Simulation summary

formula  symmetry  case  functional  result
Cu1 Ga1 O2  #156  -  PW91  magnetic moment 0.00 Bohr magnetons per atom
Ge6 S1 Se3 Te2  #12  at 1.5 GPa  HSE  calculated direct gap E_g,dir 0.238 eV